Calculated properties

We ran PBE on the (10$\bar{1}$1) face of lonsdaleite (C) (H-terminated 8.7 Å slab) and found that its EA is 0.9 eV.
We ran HSE06@PBE on the rock salt PbS (001) surface (No. 225) (t$_{film}$ = 11.7 Å) and found that its EA is 3.0 eV. Measurements on PbS (Fm-3m) find an electron affinity of 4.6 eV (300 K).
When the (110) surface of chalcopyrite AgGaS2 (I-42d) (7.9 Å film) is calculated with AM05, the EA is 3.8 eV.
When an atomically thin sheet of Mo$_2$S$_3$Se (No. 12) (2-layer) is calculated with PBE+D3(BJ), the EA is 4.4 eV.
We ran LDA on the (100) surface of SnSi2Ge3 (I-4m2) (6.1 Å film, hydrogen-capped) and found that its EA is 3.3 eV.
We ran PBE+D3(BJ) on an atomically thin sheet of WMoO$_4$ (No. 8) (5-layer) and found that its EA is 5.4 eV.
We ran LDA on a sheet of GeSb2S2Te2 (R3m) (1 layer) (remark: doubtful) and found that its EA is 4.1 eV.
We ran HSE06@PBE on the (11-20) surface of PbCdSe2 (R-3m) (6.2 Å film) and found that its EA is 4.2 eV.
When the (11-20) surface of MgZnO2 (R3m) (8.1 Å film) is calculated with r²SCAN, the EA is 3.3 eV.
When the B4 MgO (10$\bar{1}$0) surface (t$_{film}$ = 17.2 Å) is calculated with HSE06, the EA is 2.1 eV. As measured, MgO (rocksalt, Fm-3m) has an electron affinity of 0.85 eV (300 K).
When the 3C-SiC (110) surface (No. 216) (H-terminated 7.7 Å slab) is calculated with r²SCAN, the EA is 2.9 eV.
When an atomically thin sheet of CdCl$_2$ (No. 115) (2-layer) is calculated with LDA, the EA is 4.4 eV.
We ran HSE06@PBE on the LiZnPS$_4$ (100) surface (No. 82) (t$_{film}$ = 5.7 Å) and found that its EA is 3.2 eV.
When the pyrite-type ZnS$_2$ (001) surface (t$_{film}$ = 9.0 Å) is calculated with PW91, the EA is 3.8 eV.
When an atomically thin sheet of WMo$_2$S$_6$ (No. 8) (2-layer) is calculated with HSE06@PBE (remark: doubtful), the EA is 3.8 eV.
When the (100) surface of Cu2GaBSe4 (I-4) (10.8 Å film) is calculated with HSE03, the EA is 5.0 eV.